* amorphous InGaO_x (In/Ga = 3/1), Ga atom (bonded to 4 O at 1.85 to 1.89 Å), defect-free, quenched sample 7: HSE06 on r2SCAN geometries (remark: such values missed their lab check; a learned potential made the glass) C_Q (e²qQ/h) of ⁷¹Ga -10.0 MHz
* amorphous InGaO_x (In/Ga = 1/2), Ga atom (bonded to 4 O at 1.84 to 1.90 Å) (the lower in coupling of 2 such), defect-free, quenched sample 4: DFT-r2SCAN (remark: such values missed their lab check; a learned potential made the glass) C_Q (e²qQ/h) of ⁷¹Ga -20.0 MHz, quadrupolar asymmetry 0.81
* amorphous Ga-Zn oxide (Ga:Zn = 2:1), Ga atom (neighbours O at 1.86, 1.88 and 1.94 Å; H at 1.56 Å; nearest metal Ga at 3.13 Å; 1.56 Å from the defect) at an O vacancy holding one H (charge -1; as H on metal; the missing O was bonded to 3 Ga; nearest metals Ga at 1.5 Å, Ga at 1.7 Å, Ga at 2.1 Å, Zn at 3.6 Å and Ga at 3.6 Å): HSE06 on r2SCAN geometries (remark: such values missed their lab check; a learned potential made the glass; metals trap two of the electrons) C_Q (e²qQ/h) of ⁷¹Ga 29.7 MHz, quadrupolar asymmetry 0.87
* amorphous In-Ga oxide (In:Ga = 1:5), Ga atom (bonded to 4 O at 1.81 to 1.91 Å), defect-free, quenched sample 6: DFT-r2SCAN (remark: such values missed their lab check; a learned potential made the glass) C_Q (e²qQ/h) of ⁷¹Ga 26.7 MHz, quadrupolar asymmetry 0.28
* amorphous Ga$_{2}$O$_{3}$, Ga atom (bonded to 4 O; 3.84 Å from the defect) at an O vacancy holding one H (charge -1; as H on metal; the missing O was bonded to 3 Ga; nearest metals Ga at 1.7 Å, Ga at 1.9 Å, Ga at 2.1 Å, Ga at 3.1 Å and Ga at 3.3 Å): HSE06 on r2SCAN geometries (remark: such values missed their lab check; a learned potential made the glass; metals trap two of the electrons; includes a lasting rearrangement of the glass) C_Q (e²qQ/h) of ⁷¹Ga 23.5 MHz
* amorphous GaZnO_x (Ga/Zn = 1/1), Ga atom (bonded to 4 O; 3.85 Å from the defect) at an O vacancy holding two H (charge +2; as one H on metal and a hydroxyl; the missing O was bonded to 2 Ga and 1 Zn; nearest metals Ga at 1.7 Å, Ga at 1.9 Å, Zn at 2.3 Å, Zn at 2.7 Å and Ga at 3.4 Å): LAK on r2SCAN geometries (remark: such values missed their lab check; a learned potential made the glass; the sign means little, as η is near 1) C_Q (e²qQ/h) of ⁷¹Ga -22.3 MHz
* amorphous oxide with a metal composition of In:Ga:Zn = 1:2:1, Ga atom (bonded to 4 O at 1.81 to 1.87 Å), defect-free, quenched sample 5: HSE06 on r2SCAN geometries (remark: such values missed their lab check; a learned potential made the glass) C_Q (e²qQ/h) of ⁷¹Ga 18.0 MHz
* amorphous InGaZnO$_{4}$, Ga atom (bonded to 4 O; 3.90 Å from the defect) at an O vacancy with one H 2.7 Å away (charge -1; as H on metal; the missing O was bonded to 1 In and 2 Zn; the metals nearest to the vacant site are Zn at 1.2 Å, Zn at 1.8 Å, In at 2.3 Å, Ga at 2.9 Å and Ga at 2.9 Å): LAK on r2SCAN geometries (remark: such values missed their lab check; a learned potential made the glass; metals trap two of the electrons, and in HSE06 such forms are almost never as stable as charge +1) C_Q (e²qQ/h) of ⁷¹Ga 11.4 MHz
* amorphous In-Ga-Zn oxide (In:Ga:Zn = 2:1:3), Ga atom (bonded to 4 O; 2.96 Å from the defect) at an O vacancy holding one H (charge -1; as H on metal; the missing O was bonded to 1 In and 3 Zn; nearest metals In at 1.6 Å, Zn at 2.0 Å, Zn at 2.0 Å, Zn at 2.2 Å and Zn at 3.1 Å): HSE06 on r2SCAN geometries (remark: such values missed their lab check; a learned potential made the glass; it may ionize in a larger cell; metals trap two of the electrons, and in HSE06 such forms are almost never as stable as charge +1) C_Q (e²qQ/h) of ⁷¹Ga -16.3 MHz
* amorphous oxide with a metal composition of In:Ga:Zn = 1:3:2, Ga atom (bonded to 5 O; 3.22 Å from the defect) at an O vacancy (charge 0; the missing O was bonded to 1 Ga and 3 Zn; nearest metals Zn at 1.2 Å, Ga at 1.4 Å, Zn at 3.0 Å, Zn at 3.2 Å and Ga at 3.2 Å): DFT-r2SCAN (remark: such values missed their lab check; a learned potential made the glass; includes a lasting rearrangement of the glass) C_Q (e²qQ/h) of ⁷¹Ga -15.9 MHz, quadrupolar asymmetry 0.61
* amorphous In-Ga-Zn oxide (In:Ga:Zn = 3:1:2), Ga atom (bonded to 4 O; 3.89 Å from the defect) at an O vacancy holding two H (charge +2; as one H on metal and a hydroxyl; the missing O was bonded to 4 In; nearest metals In at 2.1 Å, In at 2.3 Å, In at 2.3 Å, In at 2.6 Å and Ga at 3.5 Å): DFT-r2SCAN (remark: such values missed their lab check; a learned potential made the glass) C_Q (e²qQ/h) of ⁷¹Ga 11.5 MHz, quadrupolar asymmetry 0.59
* amorphous InGaO_x (In/Ga = 2/1), Ga atom (bonded to 4 O at 1.77 to 1.89 Å), defect-free, quenched sample 4: HSE06 on r2SCAN geometries (remark: such values missed their lab check; a learned potential made the glass) C_Q (e²qQ/h) of ⁷¹Ga 24.6 MHz
* amorphous oxide with a metal composition of In:Ga:Zn = 1:1:2, Ga atom (bonded to 4 O; 3.25 Å from the defect) at an O vacancy holding one H (charge -1; as H on metal; the missing O was bonded to 2 In and 2 Zn; nearest metals Zn at 1.9 Å, In at 2.1 Å, Zn at 2.7 Å, In at 3.0 Å and Ga at 3.2 Å): HSE06 on r2SCAN geometries (remark: such values missed their lab check; a learned potential made the glass; metals trap two of the electrons, and in HSE06 such forms are almost never as stable as charge +1) C_Q (e²qQ/h) of ⁷¹Ga 16.7 MHz
* amorphous GaZnO_x (Ga/Zn = 5/1), Ga atom (bonded to 4 O; 2.87 Å from the defect) at interstitial H (charge -1; as H on metal; nearest metals Ga at 1.6 Å, Zn at 2.2 Å, Zn at 2.8 Å, Ga at 2.9 Å and Ga at 3.0 Å): HSE06 on r2SCAN geometries (remark: such values missed their lab check; a learned potential made the glass; usually not the lowest form at this charge) C_Q (e²qQ/h) of ⁷¹Ga 25.8 MHz
* amorphous oxide with a metal composition of In:Ga:Zn = 2:1:2, Ga atom (neighbours O at 1.82, 1.82, 1.90 and 1.95 Å; nearest metal Ga at 2.79 Å; 1.64 Å from the defect) at an O vacancy (charge +2; the missing O was bonded to 2 In, 1 Ga and 1 Zn; nearest metals Ga at 1.6 Å, Zn at 1.9 Å, In at 2.5 Å, In at 2.7 Å and In at 3.3 Å): LAK on r2SCAN geometries (remark: such values missed their lab check; a learned potential made the glass; includes a lasting rearrangement of the glass) C_Q (e²qQ/h) of ⁷¹Ga -19.7 MHz, quadrupolar asymmetry 0.77
* amorphous oxide with a metal composition of In:Ga:Zn = 1:4:1, Ga atom (bonded to 5 O; 3.87 Å from the defect) at an O vacancy holding two H (charge 0; as two H on metals; the missing O was bonded to 1 In, 1 Ga and 2 Zn; nearest metals Zn at 1.9 Å, Zn at 2.0 Å, In at 2.2 Å, Ga at 2.3 Å and Ga at 3.6 Å): HSE06 on r2SCAN geometries (remark: such values missed their lab check; a learned potential made the glass; includes a lasting rearrangement of the glass) C_Q (e²qQ/h) of ⁷¹Ga 14.8 MHz